DFT results

W Σ7 (321)[1̄11] symmetric tilt GB (bcc) containing Si (areal solute density 1/0.94 nm⁻²) was studied in GGA-PBEsol (remark: the same calculation in r2SCAN missed its lab check), where its solute segregation energy to the lowest-energy site from a substitutional site in bulk W (negative if bound) equals -1.21 eV.